formula	space group	method	result
La₃Au₂Zn₂Si₄	Immm, #71	DFT (r2SCAN)	free-carrier plasma energy without interband screening 2.91 eV; minimum Drude plasma frequency over polarization directions 1.96 eV; energy of the lowest-lying plasmon 13.83 eV; fraction of incident sunlight absorbed by an opaque specimen 49 %; daylight transmittance of a 10 nm film 22 %; width of the hyperbolic frequency range 0.00 eV
Au₄ZnBi	P4/mmm, #123	DFT (r2SCAN)	free-carrier plasma energy without interband screening 6.48 eV; minimum Drude plasma frequency over polarization directions 6.06 eV; energy of the lowest-lying plasmon 10.69 eV; plasmonic quality factor −ε_1/ε_2 at 633 nm 1.4; fraction of incident sunlight absorbed by an opaque specimen 22 %; daylight transmittance of a 10 nm film 25 %
Sr₂IrAuAl₄	Amm2, #38	DFT (r2SCAN)	free-carrier plasma energy without interband screening 3.79 eV; minimum Drude plasma frequency over polarization directions 3.03 eV; energy of the lowest-lying plasmon 13.31 eV; plasmonic quality factor −ε_1/ε_2 at 633 nm 0.46; fraction of incident sunlight absorbed by an opaque specimen 43 %; daylight transmittance of a 10 nm film 42 %
La2Ru2I	P63/mmc	r²SCAN+rVV10	free-carrier plasma energy without interband screening 1.84 eV; minimum Drude plasma frequency over polarization directions 0.51 eV; energy of the lowest-lying plasmon 9.45 eV; fraction of incident sunlight absorbed by an opaque specimen 53 %; daylight transmittance of a 10 nm film 30 %; width of the hyperbolic frequency range 0.00 eV
Ca₂YAu₂	P4/mbm, #127	DFT (r2SCAN)	free-carrier plasma energy without interband screening 2.73 eV; minimum Drude plasma frequency over polarization directions 2.40 eV; energy of the lowest-lying plasmon 3.91 eV; transparency window width above the plasmon energy 0.00 eV; plasmonic quality factor −ε_1/ε_2 at 633 nm 0.78; fraction of incident sunlight absorbed by an opaque specimen 35 %
Mg₈Pd₂Ag	C2/m, #12	DFT (r2SCAN)	free-carrier plasma energy without interband screening 6.40 eV; minimum Drude plasma frequency over polarization directions 5.62 eV; energy of the lowest-lying plasmon 11.46 eV; plasmonic quality factor −ε_1/ε_2 at 633 nm 0.59; fraction of incident sunlight absorbed by an opaque specimen 24 %; daylight transmittance of a 10 nm film 21 %
SrPdCu₂Ga₄	R3̄m, #166	DFT (r2SCAN)	free-carrier plasma energy without interband screening 5.48 eV; minimum Drude plasma frequency over polarization directions 1.78 eV; energy of the lowest-lying plasmon 13.06 eV; plasmonic quality factor −ε_1/ε_2 at 633 nm 0.29; fraction of incident sunlight absorbed by an opaque specimen 36 %; daylight transmittance of a 10 nm film 33 %
PtAu15	P-6m2	DFT (r2SCAN)	free-carrier plasma energy without interband screening 7.29 eV; minimum Drude plasma frequency over polarization directions 7.23 eV; energy of the lowest-lying plasmon 22.43 eV; plasmonic quality factor −ε_1/ε_2 at 633 nm 1.2; fraction of incident sunlight absorbed by an opaque specimen 25 %; daylight transmittance of a 10 nm film 39 %
Ti₄ON	I4₁md, #109	DFT (r2SCAN)	free-carrier plasma energy without interband screening 3.80 eV; minimum Drude plasma frequency over polarization directions 3.02 eV; energy of the lowest-lying plasmon 7.47 eV; fraction of incident sunlight absorbed by an opaque specimen 45 %; daylight transmittance of a 10 nm film 23 %; width of the hyperbolic frequency range 0.00 eV
Mg4Co7As6	Im-3m	DFT (r2SCAN)	free-carrier plasma energy without interband screening 1.98 eV; energy of the lowest-lying plasmon 19.52 eV; fraction of incident sunlight absorbed by an opaque specimen 47 %; daylight transmittance of a 10 nm film 22 %; average interband dielectric loss factor ε″ over the 800–2500 nm band 29
LaYPd₄Ga₂	P6̄m2, #187	DFT (r2SCAN)	free-carrier plasma energy without interband screening 4.80 eV; minimum Drude plasma frequency over polarization directions 3.23 eV; energy of the lowest-lying plasmon 12.20 eV; plasmonic quality factor −ε_1/ε_2 at 633 nm 0.78; fraction of incident sunlight absorbed by an opaque specimen 38 %; daylight transmittance of a 10 nm film 52 %
Sc₅Cu₄Zn	P4/mmm, #123	DFT (r2SCAN)	free-carrier plasma energy without interband screening 4.97 eV; minimum Drude plasma frequency over polarization directions 4.63 eV; energy of the lowest-lying plasmon 13.05 eV; plasmonic quality factor −ε_1/ε_2 at 633 nm 0.19; fraction of incident sunlight absorbed by an opaque specimen 42 %; daylight transmittance of a 10 nm film 48 %
Rh8Zn5B4	Cmmm	DFT (r2SCAN)	free-carrier plasma energy without interband screening 3.95 eV; minimum Drude plasma frequency over polarization directions 2.87 eV; energy of the lowest-lying plasmon 16.80 eV; fraction of incident sunlight absorbed by an opaque specimen 46 %; daylight transmittance of a 10 nm film 27 %; width of the hyperbolic frequency range 0.00 eV
La₄BiTeSe₂	P2/m, #10	r²SCAN+rVV10	free-carrier plasma energy without interband screening 2.91 eV; minimum Drude plasma frequency over polarization directions 2.61 eV; energy of the lowest-lying plasmon 10.93 eV; fraction of incident sunlight absorbed by an opaque specimen 58 %; daylight transmittance of a 10 nm film 56 %; width of the hyperbolic frequency range 0.00 eV
CoNiAs	Pnma, #62	DFT (r2SCAN)	free-carrier plasma energy without interband screening 1.81 eV; minimum Drude plasma frequency over polarization directions 1.66 eV; energy of the lowest-lying plasmon 21.02 eV; fraction of incident sunlight absorbed by an opaque specimen 45 %; daylight transmittance of a 10 nm film 22 %; width of the hyperbolic frequency range 0.00 eV
SrNi₂Al₅	Immm, #71	DFT (r2SCAN)	free-carrier plasma energy without interband screening 4.67 eV; minimum Drude plasma frequency over polarization directions 4.15 eV; energy of the lowest-lying plasmon 14.36 eV; fraction of incident sunlight absorbed by an opaque specimen 40 %; daylight transmittance of a 10 nm film 26 %; width of the hyperbolic frequency range 0.00 eV